DFT results

According to r2SCAN+rVV10, the reaction Hf-N + NH3 → Hf-NH2 + H-N of one molecule with one Hf-N bond in Hf2Si2O5N2 in non-crystalline form (at one 2.01 Å bond picked for a low transition state and for a low product, with the attacked Hf bonded to 4 O and 2 N, and the leaving N to 2 Si and 1 Hf at angles of 121° and 138° to the bond, with the molecule beside it, before it reacts) (remark: a learned potential made the glass; other bonds change too) has a Bader charge on Hf at the site of attack of 2.54 e, a Bader charge of the leaving nitrogen of -2.10 e, a Bader charge of the molecule-derived N of -1.32 e and a QTAIM charge of the transferred H atom of 0.44 e.
According to LAK on r2SCAN geometries, an In atom (bonded to 6 O at 2.04 to 2.50 Å) in a-In-Zn-O (cation ratio In:Zn = 5:1) (defect-free, quenched sample 1) (remark: such values missed their lab check, which had only other elements; a learned potential made the glass) has a ¹¹⁵In C_Q of -305 MHz.
According to r2SCAN+rVV10, polar orthorhombic (Pca21) Hf0.5Zr0.5O2 with Sn on 6.25% of the cation sites (stress-free, one quasi-random Hf15Zr15Sn2O64 cell, uniform polarization reversal through the tetragonal structure) (remark: this method missed its lab check; real films switch at far lower fields) has an intrinsic coercive field for forward switching, from the steepest slope of the energy path of 14.5 MV/cm and an intrinsic coercive field for backward switching, from the steepest slope of the energy path of 14.4 MV/cm.
According to a collision-limit estimate on CCSD(T)//PBE0-D3(BJ), the gas-phase reaction Pt(PMe3)3 → Pt(PMe3)2 + PMe3 (remark: not checked against measurements) has an upper-bound log10 k(p→∞) at 200 °C, with k in s⁻¹ of 8.1, an upper-bound log10 k(p→∞) at 300 °C, with k in s⁻¹ of 9.9 and an upper-bound log10 k(p→∞) at 400 °C, with k in s⁻¹ of 11.1.
According to DD-r2SCAN, the H-N pair (H_i–N_i) in m-hafnia (net spin 1 μB at charge +3 and 0 μB at charge +2, in a metastable form at charge +2) (remark: the pair isn't bound at some charges) has a ΔQ in the one-dimensional configuration coordinate diagram (+3/+2) of 3.52 amu^½ Å and a largest atom displacement on changing charge state, +3/+2 of 0.40 Å.
At the HSE06-D3(BJ)//r2SCAN+rVV10 level, the reaction O-H* + Hf(NMe2)4 → O-Hf(NMe2)3* + HNMe2 (Hf(NMe2)4 = tetrakis(dimethylamido)hafnium) at a full inhibitor layer of trimethoxy(propyl)silane (bound by Si(nPr)(OMe)3 + H* → SiC5H13O2* + CH4O; 2.0 per nm²), less one molecule per cell, on non-crystalline TiO2 with 4.1 surface OH groups per square nanometer (1.46 nm² cell) (remark: not checked against measurements; from a constrained structure, not a true saddle; one patch of a glass that a learned potential made) shows a transition-state energy referenced to the reactants at infinite separation of -0.96 eV, a surface reaction barrier starting from the adsorbed state of 0.13 eV and a shift of the transition-state energy by the inhibitor, inhibited less uninhibited surface, each at its best site of 1.36 eV.
According to HISS, an O vacancy near the interface of HfO2 on Si(001) (1.0 Å into the amorphous HfO2 from interface 2, the lower (001) face of Si against HfO2, at a site bonded to 1 Hf + 1 Si) (remark: one site in one model; shallow levels aren't counted; a lower structure may be missing) has a charge state of lowest formation energy with EF at the silicon valence band edge of 2 e and a stable charge state with the Fermi level at the conduction band minimum of Si of 0.00 e.
According to CCSD(T)//ωB97X-D3(BJ), gaseous SO2Br2 (name: dibromodioxosulfur) (remark: not checked against measurements) has a vertical ionization potential of 11.31 eV, an adiabatic ionization energy of 11.00 eV, an EA_v of 1.59 eV, an adiabatic electron affinity of 3.09 eV and a vertical electron detachment energy of the anion of 4.10 eV.
According to ωB97M-V/C-PCM//B3LYP-D4, the hydrolysis of the Si–C bond in Si(OH)3-CH2SiH3 (a cluster model of SiC or SiCO) by water in aqueous solution (2 further explicit waters, in pure water, an alternative to the lowest path found, associative path) (remark: this method missed its lab check) has a ΔG‡ at 25 °C (maximum rise in G from the reactants or any prior minimum) of 198.4 kJ/mol.
According to B2GP-PLYP-D3(BJ)//ωB97X-D3(BJ), the gas-phase dissociation Ta(iPr)Cl4 → TaCl4 + iPr (remark: not checked against measurements) has a bond dissociation energy D_0 of 2.22 eV.
According to r2SCAN+rVV10 on rescaled r2SCAN geometries, Cl migration by the interstitial mechanism in Cu [Fm-3m] (remark: not checked against measurements; the small cell strains the interstitial, raising its energy; the small cell strains the saddle, raising its energy) has a migration barrier for 3D diffusion without ZPE correction of 0.34 eV and a 3D diffusion barrier with r2SCAN zero-point correction of 0.33 eV.
According to HSE06-D3(BJ)//r2SCAN+rVV10, the reaction [C5HF6O2]* + MoCl5 → Cl* + [C5HF6O2]MoCl4 at a full inhibitor layer of hexafluoroacetylacetone (enol) (bound by Hhfac + NH2* → C5HO2F6* + NH3; 1.7 per nm²), less one molecule per cell, on amorphous Si3N4 with 4.3 NH2 and 4.3 NH per nm² (1.16 nm² cell) (remark: not checked against measurements; a higher saddle may lie on the way; its edge-sharing tetrahedra may be unusually reactive; one patch of a glass that a learned potential made; other bonds change too; the slab has a lower form) has a transition-state energy referenced to the reactants at infinite separation of 0.80 eV and a surface reaction barrier starting from the adsorbed state of 2.26 eV.
According to r2SCAN + T-matrix and Boltzmann transport, interstitial Mg in wurtzite AlN [P63mc] (charge +2, no free-carrier scattering, 1e20 defects/cm³) (remark: this method missed its lab check on dopants that give free carriers; the defect's scattering is probably a little low) has a ⟨τph-def⁻¹⟩ at 2 THz of 0.30 ns⁻¹, a ⟨τph-def⁻¹⟩ at 3 THz of 1.8 ns⁻¹, a ⟨τph-def⁻¹⟩ at 4 THz of 6.5 ns⁻¹, a ⟨τph-def⁻¹⟩ at 6 THz of 130 ns⁻¹, a ⟨τph-def⁻¹⟩ at 8 THz of 140 ns⁻¹ and a ⟨τph-def⁻¹⟩ at 12 THz of 200 ns⁻¹.
According to r²SCAN, a 3C-SiC crystal (F-43m) with 1.5×10²¹ nitrogen atoms per cubic centimeter incorporated on 3.12% of its carbon sites (periodic array of neutral dopants, at the undoped r2SCAN lattice, no spin-orbit coupling) (remark: not checked against measurements) has a rigid-band EF − E_CBM of the pure host at equal electron concentration of 0.643 eV and a density of states at EF with the host bands unperturbed and EF shifted to give the same electron concentration of 4e+21 per eV per cm³.
At the rev-vdW-DF2 level, the reaction cyclo[CH(SiCl3)CHCHCHCH]* → cyclo[CH(SiCl2)CHCHCHCH]* + Cl* on Si-terminated TiSi(210) (axes b < c < a) shows a transition-state Si–Cl bond length for the bond being broken of 2.22 Å, a TS imaginary mode frequency with a frozen slab (absolute value) of 112 cm^-1, a net Bader charge of the adsorbate at the transition state of -1.29 e and a zero-point energy correction to the forward activation energy of -0.08 eV.
At the rev-vdW-DF2 level, the reaction BHN(CH3)2* → BN(CH3)2* + H* on Mo(321) shows a transition-state B–H bond length for the bond being broken of 1.62 Å, a TS imaginary mode frequency with a frozen slab (absolute value) of 535 cm^-1, a net Bader charge of the adsorbate at the transition state of -0.80 e and a zero-point energy correction to the forward activation energy of -0.07 eV.
At the r2SCAN + dilute-defect thermodynamics with r2SCAN vibrations level, Si on Zr's site in ZrSi2 [Cmcm] (remark: not checked against measurements) shows a log10 of the equilibrium defect site fraction (per lattice site) at 400 °C, on-stoichiometry of -12.6, a base-10 logarithm of the equilibrium number of defects per lattice site at 400 °C in off-stoichiometric material with 0.2 at.% excess silicon of -4.0 and a base-10 logarithm of the equilibrium number of defects per lattice site at 400 °C in off-stoichiometric material with 0.2 at.% excess zirconium of -29.8.
According to ωB97M-V/SMD//B3LYP-D4 with no outer waters, the aqueous equilibrium [La(H2O)9]³⁺ + NH3 ⇌ [La(NH3)(H2O)7]³⁺ + 2 H2O (remark: this method missed its lab check; the method's mean absolute error on like measurements is 8.1 log units) has a log10 of the association constant at 25 °C of -0.4 and a standard reaction free energy ΔG° at 25 °C of 2.0 kJ/mol.
At the r2SCAN on HSE06 geometries level, the B-N pair (B_Ga–N_i) in alpha-gallium(III) nitride (charge 0, spin 1/2, about Cs symmetry, nucleus: Ga with 4 N at 1.91 to 1.95 Å, 3.64 Å from the atom with the most spin, mean of 2 alike) shows a nuclear quadrupole coupling constant (NQCC) of gallium-69 of -10.4 MHz and a site spin magnetisation (Voronoi-cell integration) of 0.001 electrons.
According to rev-vdW-DF2 on r2SCAN+rVV10 geometries, the reaction Si-O + NH3 → Si-NH2 + H-O of one molecule with one Si-O bond in H-containing amorphous SiOCN (11 at.% H, simulated as Si40O40N18C10H14) (at one 1.65 Å bond picked for a low transition state and for a low product, with the attacked Si bonded to 2 O and 2 N, and the leaving O to 2 Si at an angle of 134° to the bond) (remark: the same calculation in r2SCAN+rVV10 missed its lab check on reaction energies; the glass is a bond-switching model) has a reaction energy relative to the gas-phase molecule and the pristine glass (negative = exothermic) of -0.90 eV.
According to ωB97M(2)//PBE0-D3(BJ), the gas-phase reaction Sn(NEt2)4 + H2S → Sn(NEt2)3(SH) + HNEt2 (remark: not checked against measurements) has a reaction enthalpy at 298 K of -63.5 kJ/mol.
At the r2SCAN+rVV10 level, the reaction Ru(tmm)(CO)3 → RuC7H6O3(CH3)* (in which the surface's Si-C bond parts, with what it took from the surface in brackets; Ru(tmm)(CO)3 = tricarbonyl(trimethylenemethane)ruthenium) on amorphous SiO2 with 4.1 Si-CH3 per nm² (1.45 nm² cell) (remark: one patch of a glass that a learned potential made; the saddle may be that of another motion; the slab may have a lower form) shows a q_Bader of the reacting Si atom at the transition state of 3.04 e and a q_Bader of the reacting O atom at the transition state of -1.22 e.
At the rev-vdW-DF2 level, HfCp2Cl2 adsorbed on W(110), with half a layer of O in threefold hollows (2×1) (coverage 0.88 per nm², intact) (remark: not checked against measurements) shows a binding energy to the surface (negative if bound) of -1.27 eV.
At the r²SCAN level, an O atom (bonded to 3 In and 1 Zn; 2.47 Å from the defect) at interstitial H (charge -1; as H on metal; nearest metals Ga at 1.8 Å, In at 1.8 Å, Zn at 2.5 Å, In at 2.8 Å and Ga at 2.8 Å) in amorphous oxide with a metal composition of In:Ga:Zn = 4:2:3 (remark: such values missed their lab check; a learned potential made the glass; usually not the lowest form at this charge) shows a NQCC C_Q for ¹⁷O of 1.68 MHz and an asymmetry parameter of the nuclear quadrupole interaction of 0.66.
According to harmonic transition-state theory on optB88-vdW//rev-vdW-DF2, the reaction Ru(cymene)(chd)* + O* → Ru(cyclo[CH2CHCHCHCHCH])(cymene)* + OH* on Ru(0001) (chd: 1,3-cyclohexadiene, cymene: p-cymene) (remark: the same calculation in rev-vdW-DF2 missed its lab check on barriers) has a log10(kf/s⁻¹) at 200 °C, per site at unit coverages of -4.5, a log10(kf/s⁻¹) at 300 °C, per site at unit coverages of -1.4, a log10(kf/s⁻¹) at 400 °C, per site at unit coverages of 0.7 and a log10 of the backward rate constant in site⁻¹ s⁻¹ at 300 °C and unit coverages of -16.5.
At the PBE0-D3(BJ) level, gaseous ZrCp(NEtMe)3 shows a smallest Zr-C interatomic distance, central atom to ligand of 2.538 Å, a longest Zr–C coordination distance at the Zr center of 2.584 Å, a smallest Zr-N interatomic distance, central atom to ligand of 2.050 Å, a longest Zr–N coordination distance at the Zr center of 2.071 Å, an intrinsic atomic orbital charge on the central Zr of 1.36 e and a q_Bader(Zr), central atom of 2.32 e.
At the r²SCAN level, a Zn atom (bonded to 5 O; 3.22 Å from the defect) at an O vacancy holding one H (charge +1; as H on metal; the missing O was bonded to 2 Ga and 1 Zn; nearest metals Ga at 1.8 Å, Zn at 2.0 Å, Ga at 2.8 Å, Zn at 3.2 Å and In at 3.3 Å) in am-InGaZnO4 (remark: not checked against measurements; a learned potential made the glass; without the cell's charged background, about 0.2 eV higher per unit of positive charge; with the core hole its sign may differ) shows an initial-state Zn 1s core-level binding energy shift relative to the Zn average in the defect-free film of -0.20 eV and an initial-state chemical shift of the Zn 1s XPS binding energy from the same atom's defect-free value of -0.04 eV.
According to ωB97M-V//ωB97X-D3(BJ), gaseous BH(tBu) (name: (tert-butyl)hydridoboron) (remark: not checked against measurements; a ground state's spin is unsure) has an adiabatic electron affinity of 0.29 eV.
According to r2SCAN+rVV10, the reaction HfCp(OMe)3 → Hf(C5H5)(OMe)2* + OMe* (HfCp(OMe)3 = (cyclopentadienyl)trimethoxohafnium) on non-crystalline Al2O3 with 7.2 surface OH groups per square nanometer (1.11 nm² cell) (remark: crowded by its periodic images; one patch of a glass that a learned potential made; the slab has a lower form) has a dTS(Hf–O) of the bond formed in the reaction of 2.35 Å, a dTS(O–Al) of the bond formed in the reaction of 1.79 Å, a Hf–O separation at the saddle point for the bond that breaks of 2.86 Å and a lower bound on the saddle-point imaginary frequency of 36 cm^-1.
According to GGA-PBEsol, polar Pca2₁ HfO2 containing Dy on 6.25% of cation sites together with compensating O-site vacancies on 1.56% of O sites (stress-free, one quasi-random Hf30Dy2O63 cell, lowest unconstrained path found for polarization reversal in 32 formula units) (remark: not checked against measurements) has a transition-state energy for polarization switching, relative to the initial polar state of 50.1 meV per formula unit.
According to r²SCAN, interstitial O in a stack of monoclinic HfO2(010) between W(110) electrodes (2.5 Å inside the electrode from interface 1, 9.4×10¹³ per cm²) (remark: one site in one model; not checked against measurements) has a ΔEf at the gate-electrode Fermi level, O2 molecules as reference of 0.29 eV.
According to RPBE//rev-vdW-DF2, the reaction Ir(cod)* → Ir(cyclo[CCH2CH2CHCHCH2CH2CH])* + H* on Ir(111) (cod: 1,5-cyclooctadiene) has an activation energy (Ea) relative to the adsorbed reactant state of 1.16 eV.